Computed values

Within DFT (r2SCAN), a (110)-oriented slab of HfTa2Mn3 (about 9 Å thick, with iron in place of the outermost manganese) is found to have a magnetic moment of 0.3 μB/atom.
the Rh2Pd13(001) surface in P-1 (7.6 Å thick film) was studied in hybrid DFT (HSE06), where its magnetic moment equals 0.6 μB/atom.
the MnPd8(110) surface in I4/mmm (11.6 Å thick film) was studied in DFT (PBEsol), where its magnetic moment equals 0.6 μB/atom.
the Cr2Hf2C3(001) surface in C2/m (14.5 Å thick film) was studied in DFT (r2SCAN) (remark: doubtful), where its magnetic moment equals 0.2 μB/atom.
Within mBEEF, USbAs in P4/nmm (remark: doubtful: the cells may be in different spin or electronic states, so their differences needn't come from the stated change) is found to have a magnetic moment of 0.6 μB/atom.
the IrCo(10-10) surface in P-3m1 (4.6 Å thick film) was studied in DFT (PBEsol), where its magnetic moment equals 0.9 μB/atom.
Within r2SCAN+rVV10, the (100) surface of HfTiV2O8 in Cmmm (9.7 Å film) is found to have a magnetic moment of 0.2 μB/atom.
RuCo2NiAl4 in P4/mmm was studied in hybrid DFT (HSE06), where its magnetic moment equals 0.2 μB/atom.
Within DFT (r2SCAN), the Fr2NaFeCl6(110) surface in Fm-3m (14.6 Å thick film) is found to have a magnetic moment of 0.5 μB/atom.
the YVGe(100) surface in P4/nmm (3.9 Å thick film) was studied in DFT (PBEsol), where its magnetic moment equals 0.1 μB/atom.
WFe2Ni in I-4m2 was studied in optB86b-vdW, where its magnetic moment equals 0.7 μB/atom.
Within hybrid DFT (HSE06), the chromium aluminium carbide(11-20) surface in R-3m (7.0 Å thick film) is found to have a magnetic moment of 1.3 μB/atom.
the Rb2PuCl6(10-10) surface in P-3m1 (18.8 Å thick film) was studied in DFT (PBEsol), where its magnetic moment equals 0.4 μB/atom.
Within DFT (PBEsol), MnPd2Pt2Zn3 in Pmmm is found to have a magnetic moment of 0.6 μB/atom.
A (100)-oriented slab of FeSb2O6 (approximately 9 Å thick) was studied in DFT (PBEsol), where its magnetic moment equals 0.5 μB/atom.
Within r2SCAN+rVV10, a two-dimensional (2D) nanosheet of MnPt2Se6 in C2/m (1-layer slab) is found to have a magnetic moment of 0.3 μB/atom.
Within r2SCAN+rVV10, the Pt2Ni3(110) surface in I4/mmm (3.8 Å thick film) is found to have a magnetic moment of 0.7 μB/atom.
Rh4Ni5 in I4/mmm was studied in DFT (PBEsol), where its magnetic moment equals 0.5 μB/atom.
The (100) surface of YbFe2Ge2 in I4/mmm (3.9 Å film) was studied in hybrid DFT (HSE06) (remark: doubtful: the result may owe much to the strain of another method's geometry), where its magnetic moment equals 0.8 μB/atom.
A (10-10)-oriented slab of Rb2LiCrI6 (roughly 14 angstroms thick, using the ordered phase's crystallographic axes) was studied in SOGGA, where its magnetic moment equals 0.3 μB/atom.
Within hybrid DFT (HSE06), the LuFe4Ge2(100) surface in P4_2/mnm (7.0 Å thick film) is found to have a magnetic moment of 1.6 μB/atom.
Within HSEsol, a (101)-oriented slab of CrAl4 (t_film ≈ 12 Å, surface ∥ parent {215}_tet, In replacing the outermost Al) is found to have a magnetic moment of 0.6 μB/atom.
the zircon-type EuCrO4(100) surface (3.6 Å thick film) was studied in hybrid DFT (HSE06), where its magnetic moment equals 1.2 μB/atom.
the MnRh2Al3(110) surface in P4/mmm (8.3 Å thick film) was studied in BLYP, where its magnetic moment equals 0.4 μB/atom.
the KSr2RuO5(010) surface in Immm (9.1 Å thick film) was studied in HISS (remark: not the ground state), where its magnetic moment equals 0.3 μB/atom.
The (100) surface of ErFe2B2 in I4/mmm (3.6 Å film) was studied in DFT (PBEsol), where its magnetic moment equals 1.3 μB/atom.
ScZr4Co5 in P4/mmm was studied in DFT (LDA), where its magnetic moment equals 0.0 μB/atom.
The (001) surface of NaRhF6 in Fm-3m (12.5 Å film) was studied in r2SCAN+rVV10, where its magnetic moment equals 0.2 μB/atom.
Within DFT (r2SCAN), a (111) film of VPd3 (about 11 Å thick, with Zn for the outermost Pd) is found to have a magnetic moment of 0.6 μB/atom.
A sheet of VS2 in Cmce (1 layer) was studied in DFT (LDA), where its magnetic moment equals 0.0 μB/atom.
Fe7Ga3 in C2/m was studied in DFT (LDA), where its magnetic moment equals 1.6 μB/atom.
Within DFT (PBEsol), VIr2 in I4_1/amd is found to have a magnetic moment of 0.0 μB/atom.